the reaction Rh(Me-amd)(CO)2* → Rh(Me-amd)(CO)* + CO* on Rh(111) precovered with 7.6 CO per nm² (1.57 nm² cell, Me-amd: N,N'-dimethylacetamidinate) was studied in harmonic transition-state theory on rev-vdW-DF2 (remark: this method missed its lab check on clean surfaces' barriers; may be too fast, as any rise to the separated fragments isn't counted), where its log10 kf(200 °C) in s⁻¹ equals 12.3, its log10 kf(300 °C) in s⁻¹ equals 12.6 and its log10 kf(400 °C) in s⁻¹ equals 12.8.

the decomposition of CH3CH(CH3)OH* into CH3CH(CH2)OH* and H* over Ir(111) with MeCp preadsorbed at 1.9 × 10¹⁴ cm⁻² (1.61 nm² cell) was studied in harmonic transition-state theory on optB88-vdW//rev-vdW-DF2 (remark: the same calculation in rev-vdW-DF2 missed its lab check on clean surfaces' barriers; may be too fast, as any rise to the separated fragments isn't counted), where its log10 kf(200 °C) in s⁻¹ equals 3.6, its log10 kf(300 °C) in s⁻¹ equals 5.0 and its log10 kf(400 °C) in s⁻¹ equals 6.0.

N2H4* → 2 NH2* on O-precovered Ru(10-15) (8.9 O/nm²) (1.35 nm² cell) was studied in harmonic transition-state theory on optB88-vdW//rev-vdW-DF2 (remark: the same calculation in rev-vdW-DF2 missed its lab check on clean surfaces' barriers; the layer rearranges into a higher form than its reference, and a lower one may exist; the search may have missed a lower arrangement of the layer), where its log10 kf(200 °C) in s⁻¹ equals 5.7, its log10 kf(300 °C) in s⁻¹ equals 7.1, its log10 kf(400 °C) in s⁻¹ equals 8.1 and its log10 of the reverse rate constant in s⁻¹ at 300 °C, per site at unit coverages equals -6.4.

Within harmonic transition-state theory on rev-vdW-DF2, the AlH(CH3)2* → AlH(CH3)* + CH3* step on a mixed Al/Sc-terminated Al3Sc(111) slab carrying 3.0 co-adsorbed Cp per nm² (2.03 nm² cell) (remark: this method missed its lab check on clean surfaces' barriers; the surface itself rearranges; may include a further rebuilding of the surface) is found to have a log10 kf(200 °C) in s⁻¹ of 4.6, a log10 kf(300 °C) in s⁻¹ of 5.9, a log10 kf(400 °C) in s⁻¹ of 6.8, a log10 of the reverse rate constant in s⁻¹ at 300 °C, per site at unit coverages of 4.2 and a decadic logarithm of the reactive sticking coefficient at 300 °C in the absence of blocking by the layer of -1.7.

the reaction Al(N(CH3)2)2(dmap)* → Al(N(CH3)2)(dmap)* + N(CH3)2* on Al/Cu-terminated η2-CuAl(001) (axes b < c < a) (dmap: 1-dimethylamino-2-propoxide) was studied in harmonic transition-state theory on RPBE//rev-vdW-DF2, where its log10 kf(200 °C) in s⁻¹ equals 5.6, its log10 kf(300 °C) in s⁻¹ equals 7.2, its log10 kf(400 °C) in s⁻¹ equals 8.3, its log10 of the reverse rate constant in s⁻¹ at 300 °C, per site at unit coverages equals 3.5 and its log10 of the reaction probability per gas-surface collision at 300 °C equals -7.7.

Within harmonic transition-state theory on rev-vdW-DF2, the reaction (MeCp)* → cyclo[C(CH2)CHCHCHCH]* + H* on Si-terminated HfSi(210) (axes b < c < a) (remark: this method missed its lab check on barriers) is found to have a log10 kf(200 °C) in s⁻¹ of 2.9, a log10 kf(300 °C) in s⁻¹ of 4.5, a log10 kf(400 °C) in s⁻¹ of 5.7 and a log10 of the reverse rate constant in s⁻¹ at 300 °C, per site at unit coverages of 6.8.

the reaction CH3OH* → CH3O* + H* on Hf/N-terminated HfN(100) was studied in harmonic transition-state theory on optB88-vdW//rev-vdW-DF2 (remark: the same calculation in rev-vdW-DF2 missed its lab check on barriers), where its log10 kf(200 °C) in s⁻¹ equals 10.1, its log10 kf(300 °C) in s⁻¹ equals 10.5, its log10 kf(400 °C) in s⁻¹ equals 10.8, its log10 of the reverse rate constant in s⁻¹ at 300 °C, per site at unit coverages equals -5.3 and its log10 of the reaction probability per gas-surface collision at 300 °C equals 0.0.

cleavage of CH3N* into CH3* + N* on a D0₂₃ ZrAl3(110) slab terminated by Al was studied in harmonic transition-state theory on r²SCAN+rVV10//rev-vdW-DF2 (remark: the same calculation in rev-vdW-DF2 missed its lab check on barriers), where its log10 kf(200 °C) in s⁻¹ equals -2.7, its log10 kf(300 °C) in s⁻¹ equals 0.3, its log10 kf(400 °C) in s⁻¹ equals 2.5 and its log10 of the reverse rate constant in s⁻¹ at 300 °C, per site at unit coverages equals -3.9.

Within harmonic transition-state theory on optB88-vdW//rev-vdW-DF2, the loss of one H atom from adsorbed CH3N(CH2)NH to the Pt(111) surface, leaving CH3N(CH)NH* and H* (remark: the same calculation in rev-vdW-DF2 missed its lab check on barriers) is found to have a log10 kf(200 °C) in s⁻¹ of 9.3, a log10 kf(300 °C) in s⁻¹ of 10.3, a log10 kf(400 °C) in s⁻¹ of 11.0 and a log10 of the reverse rate constant in s⁻¹ at 300 °C, per site at unit coverages of 8.1.

Within harmonic transition-state theory on RPBE//rev-vdW-DF2, the reaction SiH3CH3* → SiH2CH3* + H* on Ni/Si-terminated NiSi(111) precovered with 2.6 PF3 per nm² (1.16 nm² cell) (remark: the reactant is unbound in this method, so this means little) is found to have a log10 kf(200 °C) in s⁻¹ of 5.2, a log10 kf(300 °C) in s⁻¹ of 6.3 and a log10 kf(400 °C) in s⁻¹ of 7.1.

the reaction AlH2(dmap)* → AlH(dmap)* + H* on Al/Cu-terminated θ-CuAl2(101) (dmap: 1-dimethylamino-2-propoxide) was studied in harmonic transition-state theory on RPBE//rev-vdW-DF2 (remark: a bond is so stretched that an adsorbate may be little more than its pieces; the path may not begin at the reactant's pose), where its log10 kf(200 °C) in s⁻¹ equals 9.0, its log10 kf(300 °C) in s⁻¹ equals 9.6 and its log10 kf(400 °C) in s⁻¹ equals 10.1.

Within harmonic transition-state theory on rev-vdW-DF2, the reaction Ru(C6H6)(chd)* → Ru(chd)* + C6H6* on Al-terminated RuAl(100) precovered with 1.2 chd per nm² (1.61 nm² cell, chd: 1,3-cyclohexadiene) (remark: this method missed its lab check on clean surfaces' barriers; DFT didn't follow the whole path; may be too fast, as any rise to the separated fragments isn't counted) is found to have a log10 kf(200 °C) in s⁻¹ of -2.2, a log10 kf(300 °C) in s⁻¹ of 0.2, a log10 kf(400 °C) in s⁻¹ of 1.9 and a decadic logarithm of the reactive sticking coefficient at 300 °C in the absence of blocking by the layer of -10.6.

cleavage of nitrogen from surface-bound CHCHN, with C2H2 and N both staying adsorbed, on Ni2Al3(10-11) terminated by aluminum was studied in harmonic transition-state theory on RPBE//rev-vdW-DF2 (remark: the surface itself rearranges; a much lower path may exist), where its log10 kf(200 °C) in s⁻¹ equals 0.3, its log10 kf(300 °C) in s⁻¹ equals 2.6, its log10 kf(400 °C) in s⁻¹ equals 4.1 and its log10 of the reverse rate constant in s⁻¹ at 300 °C, per site at unit coverages equals -6.6.

Within harmonic transition-state theory on optB88-vdW//rev-vdW-DF2, the decomposition of surface-bound MoOF4 to surface-bound MoOF3 and F on Mo(110) with 10.7 coadsorbed H atoms per nm² (1.12 nm² cell) (remark: the same calculation in rev-vdW-DF2 missed its lab check on clean surfaces' barriers; the saddle is mainly another motion than the bond's breaking; may be too fast, as any rise to the separated fragments isn't counted) is found to have a log10 kf(200 °C) in s⁻¹ of 9.5, a log10 kf(300 °C) in s⁻¹ of 10.2, a log10 kf(400 °C) in s⁻¹ of 10.7 and a decadic logarithm of the reactive sticking coefficient at 300 °C in the absence of blocking by the layer of 0.0.

the reaction Ti(N(CH3)2)2Cl2* + H* → Ti(N(CH3)2)2Cl* + HCl* on Al-terminated γ-TiAl(110) precovered with 6.6 H per nm² (1.37 nm² cell) was studied in harmonic transition-state theory on RPBE//rev-vdW-DF2 (remark: the layer rearranges into a lower form than its reference; the layer has a lower arrangement that the search missed; only an estimate, as no saddle converged; may be too fast, as any rise to the separated fragments isn't counted), where its base-10 logarithm of the per-site forward rate constant in s⁻¹ at 200 °C and unit coverages equals -4.6, its base-10 logarithm of the per-site forward rate constant in s⁻¹ at 300 °C and unit coverages equals -1.4 and its base-10 logarithm of the per-site forward rate constant in s⁻¹ at 400 °C and unit coverages equals 0.9.

the reaction Ti(CH3CH(CH2)O)(CH3CH(CH3)O)3* → Ti(CH3CH(CH3)O)3* + CH3CH(CH2)O* on Si/Ti-terminated Ti5Si3(0001) was studied in harmonic transition-state theory on RPBE//rev-vdW-DF2 (remark: the program warned about an electronic state; the barrier may be too low, as DFT didn't follow the whole path), where its log10 kf(200 °C) in s⁻¹ equals 13.0, its log10 kf(300 °C) in s⁻¹ equals 13.1, its log10 kf(400 °C) in s⁻¹ equals 13.1 and its log10 of the reverse rate constant in s⁻¹ at 300 °C, per site at unit coverages equals 3.1.

the reaction Ni(PF3)2* → Ni(PF3)* + PF3* on Ni-terminated δ-Ni2Si(100) (axes b < a < c) was studied in harmonic transition-state theory on rev-vdW-DF2 (remark: this method missed its lab check on barriers; no saddle, as the path falls straight to the products), where its log10 kf(200 °C) in s⁻¹ equals 13.0, its log10 kf(300 °C) in s⁻¹ equals 12.8, its log10 kf(400 °C) in s⁻¹ equals 12.7 and its log10 of the reverse rate constant in s⁻¹ at 300 °C, per site at unit coverages equals 4.8.

cleavage of hydrogen from surface-bound CH3O, with HCHO and H both staying adsorbed, on NiAl(100) terminated by aluminum was studied in harmonic transition-state theory on r²SCAN+rVV10//rev-vdW-DF2 (remark: the same calculation in rev-vdW-DF2 missed its lab check on barriers), where its log10 kf(200 °C) in s⁻¹ equals -0.8, its log10 kf(300 °C) in s⁻¹ equals 1.5, its log10 kf(400 °C) in s⁻¹ equals 3.1 and its log10 of the reverse rate constant in s⁻¹ at 300 °C, per site at unit coverages equals 0.1.

the dissociation SiH4* → SiH3* + H* on the mixed Ru/Si-terminated RuSi(110) surface (CsCl structure) precovered with 2.1 tmm per nm² (0.97 nm² cell, tmm: trimethylenemethane) was studied in harmonic transition-state theory on r²SCAN+rVV10//rev-vdW-DF2 (remark: the same calculation in rev-vdW-DF2 missed its lab check on clean surfaces' barriers; it may split as it lands), where its log10 kf(200 °C) in s⁻¹ equals 9.5, its log10 kf(300 °C) in s⁻¹ equals 10.2 and its log10 kf(400 °C) in s⁻¹ equals 10.7.

Within harmonic transition-state theory on RPBE//rev-vdW-DF2, the reaction Al(EtCp)(CH3)* → Al(EtCp)* + CH3* on Al/Co-terminated CoAl(110) (remark: an adsorbate's ring lies on the surface, and has nearly left its metal; a much lower path may exist) is found to have a log10 kf(200 °C) in s⁻¹ of -6.1, a log10 kf(300 °C) in s⁻¹ of -3.0 and a log10 kf(400 °C) in s⁻¹ of -0.9.

the reaction AlCl3* → AlCl2* + Cl* on Al-terminated Al3Ti(110) precovered with 8.6 CH3 per nm² (1.4 nm² cell) was studied in harmonic transition-state theory on optB88-vdW//rev-vdW-DF2 (remark: the same calculation in rev-vdW-DF2 missed its lab check on clean surfaces' barriers; the surface itself rearranges; the layer rearranges into a lower form than its reference; an adsorbed state may be short-lived; the layer has a lower arrangement that the search missed; the barrier may be far too high, as the path may not begin at the reactant's lowest pose; counts from the reactant's rearranged layer; the top may be too high, as its layer is in a higher form than the reactant's; the layer is metastable; only an estimate, as no saddle converged; may be too fast, as any rise to the separated fragments isn't counted), where its log10 kf(200 °C) in s⁻¹ equals -13.4, its log10 kf(300 °C) in s⁻¹ equals -9.1 and its log10 kf(400 °C) in s⁻¹ equals -6.0.

the elementary reaction SiCl4* → SiCl3* + Cl* on Si-terminated WSi2(112) (tetragonal phase) at a preadsorbed Si coverage of 14.5 nm⁻² (1.24 nm² cell) was studied in harmonic transition-state theory on rev-vdW-DF2 (remark: this method missed its lab check on clean surfaces' barriers; an adsorbed state may be short-lived; the search may have missed a lower arrangement of the layer; the saddle is mainly another motion than the bond's breaking), where its log10 kf(200 °C) in s⁻¹ equals 7.8, its log10 kf(300 °C) in s⁻¹ equals 8.6 and its log10 kf(400 °C) in s⁻¹ equals 9.1.

the reaction TiCpCl3* → TiCpCl2* + Cl* on Si-terminated C54-TiSi2(111) precovered with 8.8 Si per nm² (1.36 nm² cell) was studied in harmonic transition-state theory on optB88-vdW//rev-vdW-DF2 (remark: the same calculation in rev-vdW-DF2 missed its lab check on clean surfaces' barriers; may be too fast, as any rise to the separated fragments isn't counted), where its log10 kf(200 °C) in s⁻¹ equals 8.3, its log10 kf(300 °C) in s⁻¹ equals 9.0, its log10 kf(400 °C) in s⁻¹ equals 9.4 and its log10 of the reaction probability per gas-surface collision at 300 °C equals -2.3.

the reaction SiHI* → SiH* + I* on Co/Si-terminated CoSi2(110) was studied in harmonic transition-state theory on r²SCAN+rVV10//rev-vdW-DF2 (remark: the same calculation in rev-vdW-DF2 missed its lab check on barriers), where its log10 kf(200 °C) in s⁻¹ equals 10.2, its log10 kf(300 °C) in s⁻¹ equals 10.6, its log10 kf(400 °C) in s⁻¹ equals 10.8 and its log10 of the reverse rate constant in s⁻¹ at 300 °C, per site at unit coverages equals 2.3.

Within harmonic transition-state theory on RPBE//rev-vdW-DF2, the elementary step *SiH3N(CH3)2 → *SiH2N(CH3)2 + *H over Sc/Si-terminated ScSi(010) (lattice parameters ordered c < a < b) (remark: no saddle, as the path falls straight to the products) is found to have a log10 kf(200 °C) in s⁻¹ of 13.0, a log10 kf(300 °C) in s⁻¹ of 13.1, a log10 kf(400 °C) in s⁻¹ of 13.1, a log10 of the reverse rate constant in s⁻¹ at 300 °C, per site at unit coverages of 8.4 and a log10 of the reaction probability per gas-surface collision at 300 °C of -0.6.

Within harmonic transition-state theory on rev-vdW-DF2, CH3CH(CH3)NCHCHNC(CH3)CH3* + O* → CH3CH(CH3)NCHCNC(CH3)CH3* + OH* on Ni(111) (remark: this method missed its lab check on barriers) is found to have a base-10 logarithm of the per-site forward rate constant in s⁻¹ at 200 °C and unit coverages of 4.1, a base-10 logarithm of the per-site forward rate constant in s⁻¹ at 300 °C and unit coverages of 5.8, a base-10 logarithm of the per-site forward rate constant in s⁻¹ at 400 °C and unit coverages of 6.9 and a log10 of the reverse rate constant in s⁻¹ at 300 °C, per site at unit coverages of 5.0.

the surface reaction Si3H8(a) → SiH3SiH2(a) + SiH3(a) on Si-terminated TaSi2(10-12) with Br preadsorbed at 7.9 atoms nm⁻² (1.53 nm² cell) was studied in harmonic transition-state theory on r²SCAN+rVV10//rev-vdW-DF2 (remark: the same calculation in rev-vdW-DF2 missed its lab check on clean surfaces' barriers; the surface itself rearranges; an adsorbed state may be short-lived; it may split as it lands; the layer has a lower arrangement that the search missed; the layer rearranges into a higher form than its reference, and a lower one may exist; may include a further rebuilding of the surface; only an estimate, as no saddle converged), where its log10 kf(200 °C) in s⁻¹ equals -19.8, its log10 kf(300 °C) in s⁻¹ equals -14.6 and its log10 kf(400 °C) in s⁻¹ equals -10.9.

Within harmonic transition-state theory on r²SCAN+rVV10//rev-vdW-DF2, the reaction MoH2(Cp)* → MoH(Cp)* + H* on Si-terminated Mo5Si3(110) (remark: the same calculation in rev-vdW-DF2 missed its lab check on barriers) is found to have a log10 kf(200 °C) in s⁻¹ of 13.0, a log10 kf(300 °C) in s⁻¹ of 13.1, a log10 kf(400 °C) in s⁻¹ of 13.1 and a log10 of the reverse rate constant in s⁻¹ at 300 °C, per site at unit coverages of 10.0.

Within harmonic transition-state theory on RPBE//rev-vdW-DF2, the reaction HF* → F* + H* on Al-terminated Al3Ta(110) precovered with 17.2 F per nm² (1.4 nm² cell) (remark: the surface itself rearranges; the layer rearranges into a lower form than its reference; the layer has a lower arrangement that the search missed; counts from the reactant's rearranged layer; the top may be too high, as its layer is in a higher form than the reactant's; may include a further rebuilding of the surface; the layer is metastable) is found to have a log10 kf(200 °C) in s⁻¹ of -4.3, a log10 kf(300 °C) in s⁻¹ of -1.2, a log10 kf(400 °C) in s⁻¹ of 0.9 and a log10 of the reverse rate constant in s⁻¹ at 300 °C, per site at unit coverages of -7.5.